We ran GGA-PBEsol on PSO (space group #139) and found that its volume is 13.1 Å³ per atom.
We ran r²SCAN on Ni3MgLi2H9 (space group #164) ((0001)-plane biaxial strain: +3%, cell clamped out of plane) and found that its density of states within about 0.4 eV of the Fermi level is 0.142 states/eV per atom and its mean in-plane stress, positive in tension is 6.632 GPa.